We ran DFT (r2SCAN) on potassium copper tin silicide (K3CuSnSi3) (Pmn21) and found that its shear modulus is 11 GPa and its Young's modulus is 29 GPa.
When ThHf2O6 (P-31m) is calculated with DFT (r2SCAN), the shear modulus is 74 GPa and the Young's modulus is 194 GPa.
When Sc2BAs3O12 (P63/m) is calculated with DFT (r2SCAN), the shear modulus is 34 GPa and the Young's modulus is 85 GPa.
We ran DFT (r2SCAN) on lanthanum zinc tin nitride (La6ZnSnN2) (Fm-3m) and found that its shear modulus is 44 GPa and its Young's modulus is 110 GPa.
When Ta14Te7Se19 (P1) is calculated with DFT (r2SCAN), the shear modulus is 38 GPa and the Young's modulus is 92 GPa.
When ReC12As3N12F32 (P1) is calculated with DFT (r2SCAN), the shear modulus is 3 GPa and the Young's modulus is 8 GPa.
We ran DFT (r2SCAN) on barium strontium oxide (BaSr4O5) (P-3m1) and found that its shear modulus is 52 GPa and its Young's modulus is 130 GPa.
We ran r²SCAN+rVV10 on yttrium scandium antimonide (Y3ScSb4) (Pm-3m) and found that its shear modulus is 41 GPa and its Young's modulus is 101 GPa.